formula  symmetry  case  theory  result
AlB3N3P  R3m  -  MACE-MPA-0 (machine-learned potential)  lowest optical phonon at the zone centre (negative if imaginary) 145.2 cm⁻¹
SnSi7  No. 38  under uniaxial strain of +2.25% in the [001] direction  PBEsol  lowest optical phonon at the zone centre (negative if imaginary) 57.63 cm⁻¹; mean lattice thermal conductivity at 300 K 38.27 W/(m K); mean lattice thermal conductivity at 300 K with a single isotope of each element 41.73 W/(m K)